DFT results

1. columbite CaNb$_2$O$_6$, gap: G0W0: G0W0@r2SCAN calculated least direct gap by G0W0, before the exciton 5.90 eV
2. YVO4 (space group I41/amd), gap: G0W0: G0W0@r2SCAN calculated least direct gap by G0W0, before the exciton 5.20 eV